CaAgSCl [Pnma] was studied in DFT-HSE06, where its computed least direct gap equals 2.87 eV and its computed band gap with spin-orbit coupling equals 2.86 eV.
Within DFT-r2SCAN, the copper palladium sulfide CuPd7S8 [Pm] is found to have an energy of formation of -0.43 eV/atom.
the indium gallium nitride In3GaN4 [P63mc] was studied in r2SCAN+rVV10, where its shear modulus equals 65 GPa and its Young's modulus equals 172 GPa.
the tantalum tungsten silicide Ta7WSi16 [P3121] was studied in DFT-PBEsol, where its bulk modulus equals 201 GPa.
Within DFT-r2SCAN, the (101) surface plane of magnesium beryllium sulfide MgBe2S3 [Cc] is found to have a surface energy of 0.60 J/m2.
The (101) surface of K5Tl(CN2)3 [P1] was studied in DFT-r2SCAN, where its surface energy equals 0.23 J/m2.
CuMg(OH)4 [P-1] was studied in r2SCAN+U+rVV10, where its shear modulus equals 19 GPa and its Young's modulus equals 48 GPa.
BaZn3Al2 [Pnma] was studied in DFT-r2SCAN, where its shear modulus equals 29 GPa and its Young's modulus equals 75 GPa.
In experiments on SiC (6H, P63mc), the band gap is 3.0 eV (indirect). Within DFT-HSE06, silicon carbide [P21] is found to have a computed band gap of 3.25 eV.
Co4NiPt [C2] was studied in DFT-r2SCAN, where its density equals 11.72 g/cm³, its energy above competing phases equals 44 meV/atom, its cohesive energy equals 4.92 eV/atom and its states at Fermi level equals 0.71 per eV per atom.
Within DFT-r2SCAN, an intermetallic ScFeCo(103) slab [Imma] is found to have a work function of 3.80 eV.
Within DFT-r2SCAN, Ba3Sc2Cu6Ga2O5 [Pmm2] is found to have a density of 6.19 g/cm³, an energy above competing phases of 45 meV/atom, a cohesive energy of 4.95 eV/atom and a states at Fermi level of 0.28 per eV per atom.
Within DFT-r2SCAN, an intermetallic Fe2Co3(105) slab [I4/mmm] is found to have a work function of 4.88 eV.
Within DFT-r2SCAN, the (102) surface of CoSb2 [P21212] (no spin) is found to have a work function of 4.69 eV.
The (001) surface of Sr2Nb5O9 [P4/mmm] (slab: large) was studied in RPBE, where its adsorption energy of H by RPBE equals -0.79 eV.
Within DFT-r2SCAN, the lanthanum mercury palladium oxide La2HgPdO6 [P21/c] is found to have a density of 8.13 g/cm³, an energy above competing phases of 30 meV/atom and a cohesive energy of 5.05 eV/atom.
Ni8Cu3Ga4Sn2Ge2 [P1] was studied in DFT-r2SCAN, where its energy of formation equals -0.23 eV/atom.
Within DFT-r2SCAN, an intermetallic NbMnCo(301) slab [Imma] is found to have a work function of 4.11 eV.
Within DFT-r2SCAN, the manganese arsenide Mn5As4 [P-43m] is found to have a largest atomic moment of 4.24 μB, a magnetisation of 0.77 T and a size of the spin polarisation at Fermi level of 100 %.
Within r2SCAN+rVV10, Cs2SiSb2 [Ibam] is found to have an energy of formation of -0.46 eV/atom.
the titanium oxide Ti6O7 [Fm-3m] was studied in DFT-r2SCAN, where its energy above competing phases equals 44 meV/atom and its states at Fermi level equals 0.34 per eV per atom.
Within DFT-r2SCAN, a lithium calcium germanate(101) slab [I-42m] is found to have a surface energy of 1.12 J/m2.
Rb3LiO2 [C2/m] was studied in DFT-r2SCAN, where its net moment equals 0.00 μB/atom.
K2SeS4 [P-1] was studied in HSE06+D3, where its volume equals 26.0 Å³/atom.
Within DFT-r2SCAN, the barium platinum oxide Ba4PtO6 [R-3c] is found to have a bulk modulus of 86 GPa.
Cs11La13N2S23 [Pm] was studied in DFT-r2SCAN, where its volume equals 31.3 Å³/atom.
Within DFT-r2SCAN, the (02-21) surface plane of platinum boride Pt2B [R3m] is found to have a surface energy of 1.31 J/m2.
Experimentally, MgAl2O4 (spinel, Fd-3m) has a formation enthalpy of -2300.3 kJ/mol, or -3.4059 eV/atom (298 K, internally consistent dataset, optimised value). magnesium aluminate [Imma] was studied in DFT-HSE06, where its energy of formation equals -3.06 eV/atom.
the tantalum nickel selenide TaNi2Se2 [Pnma] was studied in r2SCAN+rVV10, where its density equals 8.85 g/cm³, its energy above competing phases equals 17 meV/atom, its cohesive energy equals 5.28 eV/atom and its states at Fermi level equals 0.55 per eV per atom.
Within DFT-r2SCAN, the strontium europium magnesium oxide Sr7EuMg8O16 [Pm] is found to have a shear modulus of 68 GPa and a Young's modulus of 169 GPa.
Within DFT-r2SCAN, the iron zinc boride Fe5ZnB2 [I4/mcm] is found to have a largest atomic moment of 2.49 μB, a magnetisation of 1.68 T, a size of the spin polarisation at Fermi level of 5 % and a lead of parallel spins over the best other order of 107 meV per magnetic atom.
Tb4Y12As15Te [Im-3m] was studied in r2SCAN+rVV10, where its energy of formation equals -1.84 eV/atom.